DFT results

r2SCAN run on C40 TaGe2, 10 GPa finished: wavenumber of the lowest-lying optical phonon at the Brillouin zone centre (negative if imaginary) = 77.80 cm^-1
rVV10 run on NbZrSe2Te2 (space group P2/m) finished: mean distance between the niobium site and the 6 closest atoms = 2.794 angstrom